Crystal	Case	Functional	Remark	Result
SiH2Br2 on Mo(110)	-	RPBE//rev-vdW-DF2	the same calculation in rev-vdW-DF2 missed its lab check; some starts fell apart, so it may be short-lived	energy of adsorption (negative = exothermic) -1.64 eV; energy of formation from HBr(g), SiH4(g) and H2(g) -3.03 eV
hexafluoroacetylacetone (enol) adsorbed on α-quartz SiO2(0001) with 9.7 geminal silanols per nm²	molecular adsorption, coverage 0.70 nm⁻²	rev-vdW-DF2//r2SCAN+rVV10	the same calculation in r2SCAN+rVV10 missed its lab check	adsorption energy, defined as E(adsorbate/surface) − E(surface) − E(free adsorbate) -0.50 eV
O2 adsorbed on hydroxylated monoclinic HfO2(-111), with 2.3 terminal OH and 2.3 bridging OH per nm²	coverage 0.76 per nm², intact	HSE06-D3//r2SCAN+rVV10	not checked against measurements	adsorption energy, defined as E(adsorbate/surface) − E(surface) − E(free adsorbate) -0.20 eV
AlEt3 adsorbed on hydroxylated monoclinic ZrO2(-111), with 4.5 bridging OH per nm²	coverage 0.75 per nm², intact	RPBE-D3//r2SCAN+rVV10	not checked against measurements; counts from the monomer, though the vapour can be largely dimers; a bond of the surface opens	adsorption energy, defined as E(adsorbate/surface) − E(surface) − E(free adsorbate) -1.92 eV